Calculated properties

Task: estimate the Meep, on r²SCAN+U with the gap of HSE06 result for Ni₅Pd₃O₁₂ (space group No. 146) (gap: HSE06, wavelength: 328, period: 90, width: 27, height: 135).
Answer: wire-grid polarizer extinction ratio at 328 nm 31.5 dB and transmittance of the wire-grid polariser at a wavelength of 328 nm 64 %